When AlCl/Rh(111) (cell cross-section 1.01 nm^2) is calculated with optB88-vdW//rev-vdW-DF2 (remark: not checked against measurements; the surface itself rearranges), the mean adsorption energy per adsorbate (negative if bound) (11.9 per nm²) is -3.00 eV.
When an adlayer of iPr-dad on Ni-terminated δ-Ni2Si(100) (axes b < a < c) (1.57 nm² cell, iPr-dad: 1,4-diisopropyl-1,4-diazabutadiene) is calculated with rev-vdW-DF2 (remark: not checked against measurements; the surface itself rearranges), the mean adsorption energy per adsorbate (negative if bound) (1.9 per nm²) is -2.10 eV.
We ran RPBE//rev-vdW-DF2 on an adlayer of NO on Cu(111) (0.9 nm² cell) and found that its mean adsorption energy per adsorbate (negative if bound) (1.1 per nm²) is -0.66 eV, its mean adsorption energy per adsorbate (negative if bound) (4.4 per nm²) is -0.59 eV, its mean adsorption energy per adsorbate (negative if bound) (6.7 per nm²) is -0.55 eV, its mean adsorption energy per adsorbate (negative if bound) (8.9 per nm²) is -0.58 eV, its mean adsorption energy per adsorbate (negative if bound) (11.1 per nm²) is -0.48 eV and its mean adsorption energy per adsorbate (negative if bound) (13.3 per nm²) is -0.41 eV.
When CO overlayer on tetragonal MoSi₂(112) with Si termination (cell cross-section 1.24 nm^2) is calculated with rev-vdW-DF2 (remark: not checked against measurements; the surface itself rearranges; at best metastable in rev-vdW-DF2), the mean adsorption energy per adsorbate (negative if bound) (11.3 per nm²) is -0.58 eV and the mean adsorption energy per adsorbate (negative if bound) (14.5 per nm²) is -0.38 eV.
We ran optB88-vdW//rev-vdW-DF2 on CH₃ on CoAl(110) with mixed Al/Co termination (cell cross-section 0.91 nm^2) (remark: not checked against measurements) and found that its mean adsorption energy per adsorbate (negative if bound) (1.1 per nm²) is -2.18 eV, its mean adsorption energy per adsorbate (negative if bound) (3.3 per nm²) is -2.18 eV, its mean adsorption energy per adsorbate (negative if bound) (4.4 per nm²) is -2.18 eV, its mean adsorption energy per adsorbate (negative if bound) (6.6 per nm²) is -1.99 eV, its mean adsorption energy per adsorbate (negative if bound) (7.7 per nm²) is -1.91 eV and its mean adsorption energy per adsorbate (negative if bound) (8.8 per nm²) is -1.83 eV.
We ran rev-vdW-DF2 on AlF on NiAl(110) with mixed Al/Ni termination (cell cross-section 0.94 nm^2) (remark: not checked against measurements; lies above a mixture of thinner and denser layers in rev-vdW-DF2) and found that its mean adsorption energy per adsorbate (negative if bound) (4.3 per nm²) is -2.17 eV, its mean adsorption energy per adsorbate (negative if bound) (6.4 per nm²) is -2.27 eV and its mean adsorption energy per adsorbate (negative if bound) (11.7 per nm²) is -2.21 eV.
When an adlayer of NH3 on Si-terminated C49-TiSi2(021) (axes a < c < b) (1.36 nm² cell) is calculated with r2SCAN+rVV10//rev-vdW-DF2 (remark: not checked against measurements), the mean adsorption energy per adsorbate (negative if bound) (0.7 per nm²) is -0.81 eV, the mean adsorption energy per adsorbate (negative if bound) (3.7 per nm²) is -0.58 eV and the mean adsorption energy per adsorbate (negative if bound) (5.9 per nm²) is -0.35 eV.
We ran r2SCAN+rVV10//rev-vdW-DF2 on CH₃ on IrAl(110) with mixed Al/Ir termination (cell cross-section 1.02 nm^2) (remark: not checked against measurements; the surface itself rearranges; at best metastable in rev-vdW-DF2; a forced packing, past saturation) and found that its mean adsorption energy per adsorbate (negative if bound) (13.7 per nm²) is -0.89 eV.
We ran rev-vdW-DF2 on CO/Mo₃Si(110) adlayer system with Si termination (cell cross-section 1.35 nm^2) (remark: not checked against measurements) and found that its mean adsorption energy per adsorbate (negative if bound) (0.7 per nm²) is -1.69 eV, its mean adsorption energy per adsorbate (negative if bound) (3.0 per nm²) is -1.69 eV, its mean adsorption energy per adsorbate (negative if bound) (5.9 per nm²) is -1.66 eV and its mean adsorption energy per adsorbate (negative if bound) (11.8 per nm²) is -1.15 eV.
We ran rev-vdW-DF2 on an adlayer of PhMe on Mo(110) (cell cross-section 1.75 nm^2) (remark: not checked against measurements; a forced packing, past saturation) and found that its mean adsorption energy per adsorbate (negative if bound) (2.9 per nm²) is -1.84 eV.
When CO adlayer/β-Mo₂N(001) (Mo/N-terminated) (cell cross-section 1.08 nm^2) is calculated with RPBE//rev-vdW-DF2 (remark: not checked against measurements; a forced packing, past saturation), the mean adsorption energy per adsorbate (negative if bound) (15.7 per nm²) is -0.23 eV.
When C₆H₆/Al₃Ti(110) adlayer system with Al termination (cell cross-section 1.87 nm^2) is calculated with r2SCAN+rVV10//rev-vdW-DF2 (remark: not checked against measurements; a forced packing, past saturation), the mean adsorption energy per adsorbate (negative if bound) (3.2 per nm²) is 0.28 eV.
We ran r2SCAN+rVV10//rev-vdW-DF2 on cyclohexa-1,3-diene on the Ru(0001) surface (1.02 nm² cell, chd: 1,3-cyclohexadiene) (remark: not checked against measurements) and found that its mean adsorption energy per adsorbate (negative if bound) (2.0 per nm²) is -2.66 eV and its mean adsorption energy per adsorbate (negative if bound) (2.9 per nm²) is -2.48 eV.
When an adlayer of tmeda on Co(0001) (1.33 nm² cell, tmeda: tetramethylethylenediamine) is calculated with rev-vdW-DF2 (remark: not checked against measurements), the mean adsorption energy per adsorbate (negative if bound) (0.8 per nm²) is -1.53 eV, the mean adsorption energy per adsorbate (negative if bound) (1.5 per nm²) is -1.32 eV, the mean adsorption energy per adsorbate (negative if bound) (2.3 per nm²) is -1.08 eV and the mean adsorption energy per adsorbate (negative if bound) (3.0 per nm²) is -0.92 eV.
We ran r2SCAN+rVV10//rev-vdW-DF2 on a layer of NH₃ adsorbed on the scandium/silicon-terminated (010) facet of ScSi (indexed with c < a < b) (cell cross-section 1.16 nm^2) (remark: not checked against measurements; the program warned about an electronic state) and found that its mean adsorption energy per adsorbate (negative if bound) (5.2 per nm²) is -1.01 eV, its mean adsorption energy per adsorbate (negative if bound) (6.9 per nm²) is -0.98 eV and its mean adsorption energy per adsorbate (negative if bound) (7.7 per nm²) is -0.86 eV.
When an adlayer of iPr-dad on Si-terminated NiSi2(111) (1.54 nm² cell, iPr-dad: 1,4-diisopropyl-1,4-diazabutadiene) is calculated with rev-vdW-DF2 (remark: not checked against measurements), the mean adsorption energy per adsorbate (negative if bound) (0.7 per nm²) is -2.68 eV, the mean adsorption energy per adsorbate (negative if bound) (1.3 per nm²) is -2.75 eV and the mean adsorption energy per adsorbate (negative if bound) (2.0 per nm²) is -2.01 eV.
When NO/W(110) (cell cross-section 1.14 nm^2) is calculated with optB88-vdW//rev-vdW-DF2 (remark: at best metastable in rev-vdW-DF2), the mean adsorption energy per adsorbate (negative if bound) (0.9 per nm²) is -3.73 eV, the mean adsorption energy per adsorbate (negative if bound) (3.5 per nm²) is -3.79 eV, the mean adsorption energy per adsorbate (negative if bound) (5.3 per nm²) is -3.74 eV and the mean adsorption energy per adsorbate (negative if bound) (17.6 per nm²) is -2.07 eV.
We ran r2SCAN+rVV10//rev-vdW-DF2 on CH₃ adlayer on Si-terminated RhSi(011), MnP structure type, axes chosen so that b < a < c (cell cross-section 1.58 nm^2) (remark: not checked against measurements; the surface itself rearranges; at best metastable in rev-vdW-DF2; a forced packing, past saturation) and found that its mean adsorption energy per adsorbate (negative if bound) (12.6 per nm²) is -1.31 eV.
When an adlayer of CH3 on Al/Rh-terminated RhAl(110) (1.01 nm² cell) is calculated with rev-vdW-DF2 (remark: not checked against measurements; the surface itself rearranges; a forced packing, past saturation; may be far too high, as forms that rebuild the surface were set aside), the mean adsorption energy per adsorbate (negative if bound) (12.9 per nm²) is -1.00 eV.
We ran rev-vdW-DF2 on an adlayer of NH3 on Ni(111) (0.85 nm² cell) (remark: not checked against measurements; at best metastable in rev-vdW-DF2) and found that its mean adsorption energy per adsorbate (negative if bound) (7.1 per nm²) is -0.45 eV.
When an adlayer of iPr-dad on Co/Si-terminated CoSi2(110) (1.62 nm² cell, iPr-dad: 1,4-diisopropyl-1,4-diazabutadiene) is calculated with optB88-vdW//rev-vdW-DF2 (remark: not checked against measurements; a forced packing, past saturation), the mean adsorption energy per adsorbate (negative if bound) (3.1 per nm²) is -0.82 eV.
When an adlayer of cod on Si-terminated PtSi(011) (axes b < a < c) (1.58 nm² cell, cod: 1,5-cyclooctadiene) is calculated with rev-vdW-DF2 (remark: not checked against measurements), the mean adsorption energy per adsorbate (negative if bound) (0.6 per nm²) is -1.93 eV, the mean adsorption energy per adsorbate (negative if bound) (1.9 per nm²) is -1.98 eV, the mean adsorption energy per adsorbate (negative if bound) (2.5 per nm²) is -2.02 eV and the mean adsorption energy per adsorbate (negative if bound) (3.2 per nm²) is -1.60 eV.
When CH₃-covered Al-terminated γ-TiAl(110) (cell cross-section 1.37 nm^2) is calculated with rev-vdW-DF2 (remark: not checked against measurements; the surface itself rearranges), the mean adsorption energy per adsorbate (negative if bound) (2.9 per nm²) is -2.00 eV, the mean adsorption energy per adsorbate (negative if bound) (5.8 per nm²) is -2.01 eV, the mean adsorption energy per adsorbate (negative if bound) (7.3 per nm²) is -1.97 eV and the mean adsorption energy per adsorbate (negative if bound) (10.2 per nm²) is -1.91 eV.
We ran r2SCAN+rVV10//rev-vdW-DF2 on an adlayer of chd on Al-terminated RuAl(100) (1.07 nm² cell, chd: 1,3-cyclohexadiene) (remark: not checked against measurements; at best metastable in rev-vdW-DF2; a forced packing, past saturation) and found that its mean adsorption energy per adsorbate (negative if bound) (4.7 per nm²) is 0.12 eV.